DFT results

| Crystal | Space group | Case | Functional | Result | measured |
|---|---|---|---|---|---|
| In2GaSb3 | Cc, #9 | - | DFT-PBE | calculated density 5.379 g/cm^3; ⟨d_NN⟩ 2.750 Å; cell parameter a 13.73 Å; lattice parameter b 7.930 Å; unit cell dimension c 8.806 Å; β angle of the conventional unit cell 121.2 degrees | - |
| GeSb2Te4 | I-4m2 | - | DFT-PBE | calculated density 6.093 g/cm^3; ⟨d_NN⟩ 3.020 Å; cell parameter a 6.101 Å; unit cell dimension c 12.10 Å; average of the 6 shortest interatomic distances from the Sb site 3.057 Å | GeSb2Te4 (stable, layered, R-3m): density 6.467 g/cm³ (calculated from lattice parameters) |
| PdCoGe2 | Pmm2, #25 | - | DFT-PBEsol | calculated density 9.320 g/cm^3; ⟨d_NN⟩ 2.437 Å; cell parameter a 3.252 Å; lattice parameter b 3.370 Å; unit cell dimension c 5.050 Å; average of the 10 shortest interatomic distances from the Co site 2.644 Å | - |
| TiVO4 | I-4m2, #119 | relaxed from F222 | DFT-PBEsol | calculated density 4.128 g/cm^3; ⟨d_NN⟩ 1.908 Å; cell parameter a 3.740 Å; unit cell dimension c 9.363 Å; shortest V nearest-neighbor distance 1.900 Å | - |